First-principles data

[TASK] KSbBr4 [C2/m]: directionally averaged hole effective mass (harmonic mean) = 1.094 m₀